First-principles data

The removal of one surface atom as H2O(g) on initially clean rutile SnO2(110) with 3.1 adsorbed HCl molecules per nm² (1.29 nm² cell) was studied in rev-vdW-DF2//r²SCAN+rVV10 (remark: not checked against measurements; an upper bound; sensitive to the slab's thickness), where its removal energy (at the easiest site found, with any ligands taken from the surface) equals 3.24 eV.

Pt on Si's site in beta-Si3N4 (space group P63/m) (net spin 1 μB at charge -3 and 0 μB at charge -4) was studied in DD-r²SCAN (remark: an unsure charge correction; such values missed their lab check), where its vertical emission energy if radiative (electron capture at charge -3) equals 0.83 eV, its vertical photoionization energy (electron release from charge -4) equals 3.24 eV, its vertical emission energy if radiative (hole capture at charge -4) equals 3.72 eV and its vertical photoionization energy (hole release from charge -3) equals 6.12 eV.

Within LAK on r²SCAN geometries, an In atom (bonded to 6 O; 2.69 Å from the defect) at interstitial H (charge -1; as a hydroxyl; nearest metals In at 2.5 Å, In at 2.7 Å, Zn at 2.8 Å, Zn at 2.8 Å and In at 2.9 Å) in amorphous In-Ga-Zn oxide (In:Ga:Zn = 2:1:1) (remark: such values missed their lab check, which had only other elements; a learned potential made the glass; the structure isn't a minimum in HSE06; metals trap two of the electrons, and in HSE06 such forms are almost never as stable as charge +1; includes a lasting rearrangement of the glass) is found to have a quadrupole coupling C_Q of ¹¹⁵In of 153 MHz.

The reaction [C6H5N]H* + Hf(NMe2)4 → [C6H5N]Hf(NMe2)3* + HNMe2 (Hf(NMe2)4 = tetrakis(dimethylamido)hafnium) at a full inhibitor layer of aniline (bound by aniline + OH* → C6H6N* + H2O; 2.7 per nm²) on amorphous TiO2 surface bearing 4.1 OH groups per nm² (1.46 nm² cell, gas at 10 Pa) was studied in transition-state theory on r²SCAN+rVV10 (remark: not checked against measurements; one patch of a glass that a learned potential made; with estimated vibrations), where its log10 of the net rate per site in s⁻¹, ignoring competing reactions (150 °C) equals -8.4, its log10 of the net rate per site in s⁻¹, ignoring competing reactions (250 °C) equals -4.3 and its log10 of the net rate per site in s⁻¹, ignoring competing reactions (350 °C) equals -3.1.

Within detailed balance with unit sticking on optB88-vdW//rev-vdW-DF2, W((CH3)3CN)2(N(CH3)2)2 adsorbed on W(110) (remark: the same calculation in rev-vdW-DF2 missed its lab check on binding energies) is found to have a log10 of the desorption rate constant in s⁻¹ (200 °C) of -25.8, a log10 of the desorption rate constant in s⁻¹ (300 °C) of -17.2 and a log10 of the desorption rate constant in s⁻¹ (400 °C) of -11.1.

gaseous GeF2I2 (name: difluorodiiodogermane) was studied in ωB97M-V without VV10//ωB97X-D3(BJ), where its dipole moment equals 2.27 D.

A top Zr atom (originally bonded to 6 O) carrying 1 tfac (the surface has 1 H on its O atoms; tfac = trifluoroacetylacetonate) on bare monoclinic ZrO2(-111) (1.33 nm² cell) was studied in r²SCAN+rVV10, where its Bader charge of the Zr atom equals 2.73 e, its total Bader charge of the ligands equals -0.76 e, its outward displacement of the Zr atom equals 0.08 Å, its length of the Zr atom's shortest bond to the surface equals 2.09 Å and its number of the Zr atom's remaining bonds to the surface equals 6.

the aqueous Si(OH)2F-H + H2O reaction (Si-H cleavage) (3 further explicit waters, in pure water, associative path) was studied in ωB97M-V/SMD//B3LYP-D4 (remark: this method missed its lab check; the change with temperature is unreliable), where its Gibbs energy barrier at 80 °C (largest rise from the reactants or any minimum reached first) equals 95.2 kJ/mol, its log10 of the Eyring rate per bond in s⁻¹ (80 °C, in pure water) equals -1.2, its Gibbs energy barrier at 160 °C (largest rise from the reactants or any minimum reached first) equals 108.9 kJ/mol and its log10 of the Eyring rate per bond in s⁻¹ (160 °C, in pure water) equals -0.2.

a neutral Ne atom interacting with a neutral Kr atom in vacuum (lowest electronic state found, the interaction energy over the bare nuclei's repulsion) was studied in scalar-relativistic r²SCAN (remark: this method missed its lab check on noble gases' repulsion below 80 eV), where its screening function (0.45 Å apart) equals 0.0877, its screening function (0.5 Å apart) equals 0.0730, its screening function (0.6 Å apart) equals 0.0516, its screening function (0.7 Å apart) equals 0.0358, its screening function (0.8 Å apart) equals 0.0246 and its screening function (0.9 Å apart) equals 0.0172.

C11b WSi2 with Cl substituted on W sites at the (114)[1-10] symmetric tilt grain boundary (one solute atom per 0.82 nm²) was studied in RPBE (remark: not checked against measurements), where its Rice-Wang change in the work of separation per solute atom (negative if embrittling) (solute at its most stable site on either fracture surface) equals -4.95 eV.

The band of the N-H stretch of hydrogen-bonded NH3 bonded to Ga (mixed with the N-H stretch of hydrogen-bonded NH2 bonded to Ga; the highest in wavenumber of 3 such; 3 modes per cell) on GaN(0001) covered by 3/4 ML NH2 + 1/4 ML NH3 at Ga atop sites (1.0 nm² cell) was studied in DFT-PBEsol (remark: not checked against measurements; the slab has an unscreened polarization field), where its infrared intensity (per cell, field normal to the surface) equals 0.5 km/mol.

the CF3 + OH dissociation channel of the isolated CF3OH molecule (parent molecule: trifluoromethanol) was studied in r²SCAN-D4//ωB97X-D3(BJ) (remark: not checked against measurements), where its bond dissociation energy at 0 K equals 4.61 eV.

Within LAK on r²SCAN geometries, an O atom (bonded to 2 In and 1 Ga; 3.32 Å from the defect) at interstitial H (charge -1; as a hydroxyl; nearest metals Zn at 2.5 Å, In at 2.6 Å, In at 2.6 Å, Zn at 2.9 Å and Ga at 3.0 Å) in amorphous In-Ga-Zn-O (In:Ga:Zn = 2:2:1) (remark: such values missed their lab check; a learned potential made the glass; metals trap two of the electrons, and in HSE06 such forms are almost never as stable as charge +1; includes a lasting rearrangement of the glass) is found to have a quadrupole coupling C_Q of ¹⁷O of 5.51 MHz.

Within PBEsol (partly with r²SCAN force constants) + T-matrix and Boltzmann transport, a fluorine substitutional (F_C) in diamond (C) (charge +1, no free-carrier scattering) (remark: the same calculation in r2SCAN missed its lab check on dopants that give free carriers; rough, as it's largely extrapolated to long waves; from a small supercell, whose images affect the defect strongly) is found to have a lattice thermal conductivity at 300 K (1e21 defects/cm³) of 222 W/(m K).

interstitial H in amorphous In-Zn oxide (In:Zn = 1:3) (charge -1, as a hydroxyl whose O is bonded to Zn at 2.05 Å, In at 2.21 Å, Zn at 2.25 Å, with the next O 2.51 Å from H) was studied in DFT-r2SCAN (remark: a learned potential made the glass; this method's wavenumbers just missed their lab check), where its harmonic O-H stretch wavenumber equals 3128 cm-1, its O-H bond length equals 0.989 Å and its Bader charge of H equals 0.48 e.

Within rev-vdW-DF2, SiCH3 adsorbed on Si-terminated MnP-type RhSi(011) (axes b < a < c) is found to have a net Bader charge on the adsorbate of 0.52 e, a work function change on adsorption (one adsorbate per 1.58 nm²) of -0.32 eV and a highest harmonic wavenumber of the adsorbate of 3036 cm-1.

A vacancy of La in hexagonal La2O3 (space group P-3m1) (charge 0, spin 1/2, about C1 symmetry, nucleus: La with 7 O at 2.28 to 2.79 Å, 2.63 Å from the atom with the most spin) was studied in DFT-HSE06 (remark: a lower, rearranged state exists; the state is in doubt), where its net spin on the atom (in its Voronoi cell) equals -0.005 electrons, its net p spin on the atom (in its PAW sphere) equals -0.001 electrons, its net d spin on the atom (in its PAW sphere) equals -0.002 electrons and its net f spin on the atom (in its PAW sphere) equals -0.001 electrons.

Within PBEsol on rescaled r²SCAN geometries, a suspended (100)-oriented film, 0.18 nm in thickness, of Cu (space group Fm-3m) (1 atomic layer) (remark: not checked against measurements) is found to have an excess energy over the bulk crystal (0 K) of 1.424 eV/atom and an excess energy per nominal surface area (0 K) of 1.80 J/m².

Within rev-vdW-DF2, subsurface interstitial C under the Rh(100) surface (1.7 C atoms/nm², most stable site up to 2.15 Å deep) is found to have a height of C above the clean surface's top atoms of -1.66 Å, a distance from C to the nearest Rh of 1.92 Å and a Bader charge of C of -0.47 e.

scission of surface-bound Co(CO)2(NO) into surface-bound Co(CO)(NO) and CO on Co(0001) was studied in harmonic transition-state theory on RPBE//rev-vdW-DF2 (remark: a ligand is bound by another atom than usual), where its log10 of the backward rate constant in s⁻¹ (300 °C, per site at unit coverages) equals 7.2.

electron-impact ion-pair formation from gas-phase ZnCl(NH2) yielding ZnCl⁺ and NH2⁻ was studied in CCSD(T)//ωB97X-D3(BJ) (remark: not checked against measurements), where its thermochemical threshold energy at 0 K equals 11.78 eV.

Chromium replacing boron (Cr_B) in c-BP was studied in DFT-r2SCAN (remark: this charge state isn't settled), where its distance from the Cr atom to its nearest neighbour, P (charge -1) equals 2.09 Å and its displacement of the Cr atom from the lattice site (charge -1) equals 0.01 Å.

Within DFT-HSE06, near-interfacial V_O with a neighboring 2 O → 2 N substitution in the a-SiO2/a-InGaZnO4 stack (model 2) (1.3 Å into the amorphous InGaZnO4 from interface 2) (remark: one site in one model; shallow levels aren't counted; a nearby site is lower; a lower state of another sort isn't counted; the defect moves or rebonds away from this site; includes a wider rearrangement of the stack) is found to have a stable charge with the Fermi level at the VBM of amorphous InGaZnO4 of 4 e and a stable charge with the Fermi level at the CBM of amorphous InGaZnO4 of 0.00 e.

The band of the Si-H stretch of SiH bonded to three C (the higher in wavenumber of 2 such; 2 modes per cell) at the reacting site before the step SiH4(g) → SiH3* + H* (at two bonded surface atoms (bare Si and bare C)) on otherwise H-covered 4H-SiC(11-20) (1.1 nm² cell) was studied in rev-vdW-DF2, where its mean length of the stretching bonds equals 1.497 Å.

BO_ads → B_ads + O_ads on NiSi(111), Ni/Si-terminated was studied in RPBE//rev-vdW-DF2 (remark: the barrier may be too low, as DFT didn't follow the whole path), where its activation barrier from the adsorbed reactant equals 1.27 eV.

gaseous InF(NH2) (name: amidofluoroindium) was studied in ωB97M-V//ωB97X-D3(BJ) (remark: not checked against measurements), where its vertical ionization energy equals 8.83 eV, its adiabatic ionization energy equals 7.73 eV, its vertical electron affinity equals 2.00 eV, its adiabatic electron affinity equals 2.40 eV and its anion vertical detachment energy equals 2.70 eV.

Within r²SCAN-D4//ωB97X-D3(BJ), the gas-phase reaction SiCl(CH3)3 + SiH(NH2)3 → SiH(CH3)3 + SiCl(NH2)3 (second reactant: a molecular model of a hydride on nitride; surface modeled: silicon nitride) (remark: not checked against measurements) is found to have an activation enthalpy at 298 K (from separated reactants, singlet path) of 133.4 kJ/mol.

An inhibitor layer of N,N-dimethylaniline (bound by PhNMe2 → PhNMe2*) on amorphous Al2O3 surface bearing 7.2 OH groups per nm² (1.11 nm² cell) was studied in r²SCAN+rVV10 (remark: this method missed its lab check on layers' densities and losses; another form might fill its gaps; one patch of a glass that a learned potential made; the slab has a lower form; this layer may not form), where its saturation coverage (until sites run out or further molecules gain over 0.5 eV less than the first) equals 0.9 molecules per nm².

the 180° domain wall on (010) in polar orthorhombic (Pca21) Hf0.929Ce0.071O2 (with the tetragonal pattern reversed and the polar layers in register, which is locally Pbca, one random arrangement of 168 sites) was studied in PBEsol on r²SCAN+rVV10 geometries (remark: not checked against measurements), where its wall energy equals -33 mJ/m² and its mean barrier for the wall to move one step, held flat (with oxygen crossing the cation plane) equals 263 mJ/m².

Within one-shot HSE06 on r²SCAN+rVV10 orbitals and geometries, a free-standing (100) film of 6 cation layers cut from polar orthorhombic (Pca21) HfO2 (polar axis c, with 1 HCl taken up on each face per 25 Å² cell) (remark: not checked against measurements; sensitive to the arrangement of H; the k-mesh can miss a band edge) is found to have an electron affinity (from the bulk band edge, mean of both faces) of 3.00 eV.

Within PBEsol ΔSCF on r²SCAN+rVV10 geometries, an O atom (bonded to 2 Al and Ni of the surface) of reacted CO2 (split into O (on Al and Ni) and CO (on Ni)) on bare NiAl(110) (coverage 1.08 per nm²) (remark: its lab check passed, but had no case like this; other products may be lower) is found to have a core-level O 1s binding energy (from the Fermi level, calibrated to one measured line) of 529.96 eV.

Within RPBE on rescaled r²SCAN geometries, a suspended (111)-oriented film, 1.12 nm in thickness, of RuAl (space group Pm-3m) (13 atomic layers, both faces Al-terminated, with 6.5 N atoms/nm² adsorbed in an ordered layer on the top face) (remark: not checked against measurements) is found to have an adsorption energy per N atom (against ½ N2, negative if bound, without zero-point energy) of 0.41 eV.